LaMg$_2$Sb$_2$ in P-3m1
functional: r²SCAN
a-axis resistivity at 300 K: 44 uOhm cm
c-axis resistivity at 300 K: 550 uOhm cm

Ag2MgF8 in P21/c
functional: r²SCAN
remark: without LO-TO splitting
highest-frequency Γ mode without LO–TO splitting: 642 cm⁻¹

CaIrO3-type magnesium metagermanate, electron carriers
functional: r²SCAN + spin-orbit coupling
thermopower at 600 K for a doping level of 1e+18 cm⁻³: -436 μV K⁻¹
thermopower at 600 K for a doping level of 1e+19 cm⁻³: -244 μV K⁻¹
thermopower at 600 K for a doping level of 1e+20 cm⁻³: -87 μV K⁻¹

Pd$_3$S in Cmcm
functional: r²SCAN
upper limit of the phonon spectrum: 377 cm⁻¹
arithmetic mean of the phonon frequencies: 168 cm⁻¹
Debye temp. (from avg. phonon frequency): 321 K
largest phonon band gap: 67 cm⁻¹
vibrational zero-point energy: 31.2 meV per atom
mass-specific isochoric heat capacity at 298 K: 0.265 J g⁻¹ K⁻¹